DFT results

crystal	space group	case	functional	remark	result	experimental value
ordered Si₀.₅Ge₀.₅	#115	bismuth atom occupying a germanium lattice site (Bi_Ge) (next to 4 Si), substituted fraction x = 1/32	HSE06 hybrid DFT	-	calculated largest gap near EF 0.710 eV; calculated energy gap between occupied and unoccupied states 0.000 eV	Si0.5Ge0.5 (alloy, amorphous): optical gap = 1.43 eV (film, hydrogenated a-Si,Ge:H, about 50 at.% Ge, magnetron sputtered, Tauc plot)
thortveitite (Sc2Si2O7)	C2/m	Lu substituting for Sc, 1 in 6	HSE06 hybrid DFT	-	calculated largest gap near EF 6.459 eV; calculated energy gap between occupied and unoccupied states 6.459 eV	-
Y₃Sc₅N₈	#12	neutral missing scandium atom (V_Sc) (site 1 of 3), 32-atom supercell	DD-RSH-CAM	doubtful: the moment doesn't fit the electron count, so bands are partly filled on this k-mesh	calculated largest gap near EF 0.472 eV; calculated energy gap between occupied and unoccupied states 0.000 eV; total magnetic moment per cell 2 μB; maximum site-projected spin moment 0.451 μB	-
Fr₃IrF₆	#225	-	RS-DDH	-	calculated largest gap near EF 5.912 eV; calculated energy gap between occupied and unoccupied states 5.912 eV	-
GeF₂	#19	bismuth atom occupying a germanium lattice site (Bi_Ge), substituted fraction x = 1/8	DSH	doubtful	calculated largest gap near EF 3.297 eV	-
CsGaSe₂	#15	bismuth atom occupying a selenium lattice site (Bi_Se), substituted fraction x = 1/16	HSE06 hybrid DFT	-	calculated largest gap near EF 1.421 eV; calculated energy gap between occupied and unoccupied states 1.421 eV; total magnetic moment per cell 1 μB; maximum site-projected spin moment 0.348 μB	-
HgZn4Te5	I-4m2	Bi substituting for Te (site 1 of 3), 1 in 25	DD-RSH-CAM	-	calculated largest gap near EF 1.255 eV; maximum site-projected spin moment 0.146 μB	-
Ge5Si3	Amm2	Pb substituting for Ge (site 3 of 4), 1 in 20	HSE06 hybrid DFT	-	calculated largest gap near EF 0.619 eV; calculated energy gap between occupied and unoccupied states 0.619 eV	-
ordered Ba₀.₅Sr₀.₅AgSb	#164	neutral missing silver atom (V_Ag), 24-atom supercell	HSE06 hybrid DFT	-	calculated largest gap near EF 0.522 eV; calculated energy gap between occupied and unoccupied states 0.000 eV	-
Bi2In2Sb2Te9	-	sheet	r2SCAN meta-GGA	-	calculated largest gap near EF 0.489 eV; calculated energy gap between occupied and unoccupied states 0.489 eV	-
Cd₅ZnS₂Te₄	#1	phosphorus atom occupying a tellurium lattice site (P_Te) (site 3 of 4), substituted fraction x = 1/8	HSE06 hybrid DFT	-	calculated largest gap near EF 1.193 eV; calculated energy gap between occupied and unoccupied states 0.000 eV	-
In₆TeS₂Se₃	#8	neutral missing indium atom (V_In) (site 2 of 6), 36-atom supercell	DFT-LDA	-	calculated largest gap near EF 0.614 eV; calculated energy gap between occupied and unoccupied states 0.000 eV	-
In₃GaAl₂N₆	#146	-	HISS	-	calculated largest gap near EF 2.727 eV; calculated energy gap between occupied and unoccupied states 2.727 eV	-
Ga₅Al₂As₇	#119	neutral missing arsenic atom (V_As) (site 1 of 4), 28-atom supercell	r2SCAN meta-GGA	-	calculated largest gap near EF 0.224 eV; calculated energy gap between occupied and unoccupied states 0.000 eV	-
2H-BaNiO₃	#194	-	PBEsol+SOC	-	calculated largest gap near EF 1.037 eV; calculated energy gap between occupied and unoccupied states 1.037 eV	-
aluminate sodalite Cd₄Al₆O₁₂S	-	-	GW (G0W0 from r2SCAN)	-	calculated largest gap near EF 4.942 eV; calculated energy gap between occupied and unoccupied states 4.942 eV	-